Calculated properties

Compound & Space group & Case & Functional & Remark & Result & observed \\
\hline
gas-phase Mn(CO)4⁺ production via e⁻ + Mn(SiH3)(CO)4 → Mn(CO)4⁺ + SiH3 + 2e⁻ & - & - & PBE0-D3(BJ)//ωB97X-D3(BJ) & not checked against measurements; a ground state's spin is unsure & thermodynamic threshold (T = 0 K) 9.48 eV & - \\
reaction Si2Cl6* → 2 SiCl3* on Si-terminated tetragonal MoSi2(112) precovered with 6.5 Cl per nm² & - & surface cell area 1.24 nm² & rev-vdW-DF2 & this method missed its lab check on clean surfaces' barriers; the surface itself rearranges; the layer rearranges into a higher form than its reference, and a lower one may exist; may include a further rebuilding of the surface; a lower path, on which other bonds change too, may exist & activation barrier relative to the adsorbed reactant 3.49 eV; transition-state energy relative to the gas-phase reactant 2.98 eV & - \\
m-ZrO2 & - & defect pair of a nitrogen atom occupying an oxygen lattice site and a niobium atom occupying a zirconium lattice site, charge +1, spin 1/2, on the O site with 3 Zr at a mean 2.09 Å, about C1 symmetry, nucleus: Zr with 6 O at 2.06 to 2.25 Å and 1 N at 2.19 Å, 2.19 Å from the atom with the most spin & DD-PBE0 on HSE06 geometries & hardly checked against measurements for such a metal; this charge is never the stable one; the isotropic part is numerically unsure by about 3 MHz; the isotropic part lacks core polarization & ⁹¹Zr isotropic hyperfine coupling constant 11.1 MHz & - \\
the reaction AlH(Cp)* → Al(Cp)* + H* on Al-terminated Ni2Al3(10-11) & - & - & harmonic transition-state theory on optB88-vdW//rev-vdW-DF2 & the same calculation in rev-vdW-DF2 missed its lab check on barriers & log10 of the forward rate constant in s⁻¹ at 200 °C 11.2; log10 of the forward rate constant in s⁻¹ at 300 °C 11.8; log10 of the forward rate constant in s⁻¹ at 400 °C 12.2; log10 of the site-normalized backward rate constant in s⁻¹ at unit coverages, 300 °C 10.2 & - \\
bilayer of GaSe-type GaInS2 (S-Ga-In-S from the bottom) on PtSe2 in AbC AccA stacking & - & site order bottom to top, uppercase = anion, coherently strained layers & LDA & not checked against measurements & vacuum-aligned VBM (upper-side vacuum) -5.885 eV; CB edge position vs. top vacuum level -4.684 eV & - \\
amorphous In-Zn mixed oxide with a molar In-to-Zn ratio of 2:1 & - & H atom (of a hydroxyl; nearest O at 0.971 and 2.13 Å; its O has In at 2.25 Å (which has 5 O), In at 2.29 Å (6 O), In at 2.32 Å (6 O)) at interstitial H (charge +1; as a hydroxyl; nearest metals Zn at 2.4 Å, In at 2.6 Å, Zn at 2.8 Å, In at 2.9 Å and In at 2.9 Å) & HSE06 on r2SCAN geometries & such values missed their lab check, which had only other elements; a learned potential made the glass & C_Q(²H) 0.281 MHz; asymmetry parameter of the nuclear quadrupole interaction 0.08 & - \\
gaseous WCpH & - & name: (cyclopentadienyl)hydridotungsten & G0W0@ωB97X-D3(BJ)//ωB97X-D3(BJ) & not checked against measurements & ionisation energy of occupied level 13, counted from the highest, degenerate levels grouped 18.0 eV; ionisation energy of occupied level 14, counted from the highest, degenerate levels grouped 18.4 eV; ionisation energy of occupied level 15, counted from the highest, degenerate levels grouped 22.9 eV; ionisation energy of occupied level 16, counted from the highest, degenerate levels grouped 27.3 eV & - \\
non-crystalline In–Ga–Zn oxide with [In]:[Ga]:[Zn] = 2:3:1 & - & O atom (bonded to 1 In and 2 Ga; 2.68 Å from the defect) at an O vacancy (charge +2; the missing O was bonded to 1 In and 2 Ga; nearest metals In at 2.0 Å, Ga at 2.3 Å, Ga at 2.5 Å, Ga at 3.5 Å and Ga at 3.7 Å) & HSE06 on r2SCAN geometries & such values missed their lab check; a learned potential made the glass; includes a lasting rearrangement of the glass & C_Q(¹⁷O) 3.82 MHz & - \\
wurtzite AlN & P6_3mc & magnesium atom occupying an aluminum lattice site, total magnetization (μB): 1 for q = 0, 0 for q = -1 & HISS & this method missed its lab check & charge-state transition level (−/0) referenced to the VBM 1.07 eV; charge-state transition level (−/0) under the CBM 5.55 eV & AlN (P63mc): defect level above the valence band = 630 meV (for Mg, acceptor activation energy); AlN (wurtzite, P63mc): defect level above the valence band = 0.51 eV (for Mg, acceptor) \\
MgZn7Se8 & F-43m & interstitial Pd, an ordered alloy & r2SCAN with HSE06 band edges & a lower state may be missing; a further charge may be stable & lowest thermodynamically stable charge state 0.00 e & - \\
a-TiO2 & - & reaction Ti-O + HBr → Ti-Br + H-O of one molecule with one Ti-O bond, at a representative 1.74 Å Ti–O bond, attacked Ti coordinated by 6 O, leaving O by 2 Ti, Ti–O–Ti angle 165°, before adsorption of the molecule & r2SCAN+rVV10 & a learned potential made the glass & q_Bader(attacked Ti) 2.33 e; net Bader charge on the departing O -1.06 e & - \\
α-cristobalite SiO2(101) with 2.4 OSiMe3 and 2.4 OH per nm² & - & N atom (in a molecule with no bond to the surface; bonded to C and N; accepting an H bond from O) of intact adsorbed 1,2,4-triazole, coverage 0.61 per nm² & PBEsol ΔSCF on r2SCAN+rVV10 geometries & its lab check passed, but had no case like this; one of several forms of this termination & N 1s BE (vs. E_vac of the adsorbate-free surface, one-point calibration to experiment) 404.98 eV & - \\
amorphous HfO2 on amorphous InGaZnO4 & - & added F atom (bonded to 1 In at 2.11 Å, 1 Zn at 2.13 Å and 1 Hf at 2.72 Å; 0.9 Å into the amorphous InGaZnO4 from the interface) at an O vacancy with added F (charge +1; 0.9 Å into the amorphous InGaZnO4 from the interface) in a stack & PBEsol ΔSCF on HSE06 geometries & atoms' shifts narrowly missed their lab check; one small model of the interface; includes a wider rearrangement of the stack & F 1s core-level binding energy referenced to the a-InGaZnO4 VBM (calibrated against one experimental line) 682.46 eV & - \\
second transition state in the aqueous cleavage of the Si-H bond of Si(OSiH3)2(SiH3)-H (a cluster model of silicon's native oxide) by water (helped by NH3) & - & 3 further explicit waters, etchant at 1 mol/L, associative path; at this point: Si-H breaks and H transfer & ωB97M-V/SMD//B3LYP-D4 & - & Wiberg bond order between the central Si and the leaving H 0.23; IAO atomic charge at the Si centre 1.42 e; q_IAO(leaving H) -0.31 e & - \\
aqueous oxidation of the Si-Si bond of SiH2(NH2)-SiH3 (a cluster model of silicon-rich nitride) by peracetic acid & - & 3 more waters included explicitly, 1 mol dm⁻³ etchant, oxidation proceeds stepwise & B3LYP-D4/C-PCM & this method missed its lab check; probably overstates the barrier, as another protonated group would leave first & ΔG(lower → upper point) at T = 25 °C using the barrier-determining pair from ωB97M-V 23.1 kJ/mol & - \\
cleavage of the Si–O bond by aqueous F⁻ in the Si(OSiH3)(OH)2-OSiH3 cluster model of SiO2 & - & with 1 more explicit water and 1 M etchant, adduct-forming associative path & LC-ωPBE-D3(BJ)/SMD//B3LYP-D4 & this method missed its lab check; the change with temperature is unreliable; with so few waters the barrier may be far off & log10 of the pseudo-first-order Eyring rate constant per bond in s⁻¹ at 80 °C and 1 mol/L etchant 4.7 & - \\